- HfMo$_{2}$Si$_{6}$ (space group C222), (001)-oriented surface, 19.5 Å thick layer: optB88-vdW calculated band-gap energy 0.0 eV
- Ga$_{4}$As$_{3}$P (space group P-43m), neutral As monovacancy, 32-atom simulation cell, with respect to the elemental phases: DFT-PBE formation enthalpy 3.2 eV
- Al$_{3}$GaN$_{4}$ (space group Pm-3m), neutral Ga-on-Al antisite defect, 32-atom simulation cell, with respect to the elemental phases: MACE-MPA-0 (machine-learned potential) formation enthalpy 2.5 eV
- BaCuTeF (space group P4/nmm), (100) surface, 4.3 Å film: DFT (LDA) mean nearest-neighbour (NN) spacing 2.523 Å, extent of the slab's atomic coordinates along the surface normal 3.550 Å, separation of the closest pair of atoms 2.506 Å
- NaAlSi (space group P4/nmm): DFT-r2SCAN calculated band-gap energy 0.0 eV; vs measured: band gap 0 eV (a metal, no gap)
- zinc-blende GaN, (110)-oriented surface, 9.6 Å thick layer: DFT-PBEsol ionisation energy 5.8 eV; vs measured: GaN (P63mc): ionisation energy 7.5 eV (p-type; sum of electron affinity and band gap)
- LaBiO2I2 (space group P4mm), sheet, 1 layer: HSE06@PBE calculated E$_{g}$ (direct) 2.951 eV
- β-Y$_{2}$Si$_{2}$O$_{7}$: DFT-PBEsol separation of the closest pair of atoms 1.631 Å
- InAlAsSb (space group P3m1): DFT-PBEsol (remark: doubtful: it includes the strain energy of another functional's geometry) formation enthalpy -0.1 eV/atom
- SnGe (space group I-4m2): DFT-PBEsol volume 29 Å^3/atom
- rock-salt CaSe, (001)-oriented surface, 17.9 Å thick layer: LDA (VWN) (remark: doubtful: it includes the strain energy of another functional's geometry) γ$_{surf}$ 0.5 J/m²
- NbSeSBr2 (space group C2/m): r2SCAN+D3(BJ) formation enthalpy -1.1 eV/atom
- EuMg$_{2}$Bi$_{2}$ (space group P-3m1), (0001)-oriented surface, 15.3 Å thick layer: r2SCAN+D4 net magnetization 1.4 Bohr magnetons per atom
- C54 TiSi$_{2}$, (001)-oriented surface, 4.3 Å thick layer: DFT (LDA) work function Φ 4.2 eV; vs measured: TiSi2 (Fddd): work function 3.95 eV
- zinc-blende SiGe, (110)-oriented surface, H-terminated 4.0 Å slab: WC conduction band minimum below the vacuum level 2.9 eV
- 3C-SiC (space group F-43m), (110)-oriented surface, H-terminated 20.0 Å slab: DFT-PBE ionisation energy 5.1 eV
- ordered In0.25Ga0.25Al0.5P (space group Pm, no. 6), Hg_{In}, substitution level 1/4: revPBE+D3(BJ) calculated widest DOS gap near the Fermi level E$_{F}$ 1.131 eV, calculated HOMO-LUMO energy gap ΔE$_{HL}$ 0.000 eV
- In$_{2}$Ga$_{4}$As$_{5}$Sb (space group Cm): DFT-PBEsol formation enthalpy -0.2 eV/atom
- InAlB$_{2}$Sb$_{4}$ (space group Cm), (010)-oriented surface, 10.1 Å thick layer: DFT-PBEsol mean nearest-neighbour (NN) spacing 2.378 Å, extent of the slab's atomic coordinates along the surface normal 9.428 Å, separation of the closest pair of atoms 2.238 Å
- MoReS$_{4}$ (space group Pm): PBE+D3(BJ) average layer-to-layer distance 6.003 Å
- Li$_{4}$ZrO$_{4}$ (space group Cmcm), N-on-O substitution (site 1 of 2), 12.5% N doping: HSE06@PBE calculated widest DOS gap near the Fermi level E$_{F}$ 2.539 eV, calculated HOMO-LUMO energy gap ΔE$_{HL}$ 2.230 eV, total spin moment m$_{s}$ of the cell 1 μB, maximum atom-resolved spin moment 0.273 μB
- NbWMoSi$_{6}$ (space group Fmm2), (100)-oriented surface, 6.8 Å thick layer: DFT-PBEsol work function Φ 4.2 eV
- 2H-CuGaO2 (space group P63/mmc), neutral Ga-on-Cu antisite, 32-atom cell: DFT-PBEsol average outward relaxation of the first-neighbor shell around the defect 0.091 Å, maximum host-atom displacement 0.096 Å
- theta-TaN: DFT-PBEsol average DOS within approximately ±0.2 eV of the Fermi level 0.034 states/eV per atom
- CaMgO$_{4}$ (space group P2$_{1}$/c): DFT-PBEsol a-axis lattice constant 5.106 Å, cell length b 5.014 Å, c 5.168 Å, crystal density 3.222 g cm⁻³, mean nearest-neighbour (NN) spacing 1.713 Å, conventional unit-cell parameter β 91.05 °
- α-quartz GeO$_{2}$ (space group P3$_{2}$21), (0001)-oriented surface, 9.5 Å thick layer: DFT-PBEsol γ$_{surf}$ 0.7 J/m²
- SnGeSiN$_{4}$ (space group Pm), neutral N monovacancy (site 3 of 8), 28-atom simulation cell: DFT-PBE average outward relaxation of the first-neighbor shell around the defect 0.021 Å, maximum host-atom displacement 0.065 Å
- GaTe, neutral Te-on-Ga antisite defect in a sheet, Ga-rich limit, 36-atom supercell: WC (remark: doubtful: it includes the strain energy of another functional's geometry) formation enthalpy 2.8 eV
- VWN$_{2}$ (space group Imm2), (100)-oriented surface, 5.6 Å thick layer: DFT-PBEsol work function Φ 4.5 eV
- YMoSe3 (space group P3m1), sheet, 1 layer: PBE+D3(BJ) mean nearest-neighbour (NN) spacing 2.544 Å, height difference Δz between the highest and lowest atoms 6.637 Å, a-axis lattice constant 3.955 Å
- Sc$_{3}$AlN$_{4}$ (space group R-3m): DFT-PBE a-axis lattice constant 3.129 Å, c 30.49 Å, crystal density 4.199 g cm⁻³, mean nearest-neighbour (NN) spacing 2.196 Å, separation of the closest pair of atoms 2.131 Å
- LaFePtSi$_{2}$ (space group I-4m2): MACE-MPA-0 (machine-learned potential) lowest zone-centre optic mode frequency (negative when imaginary) 103.5 cm-1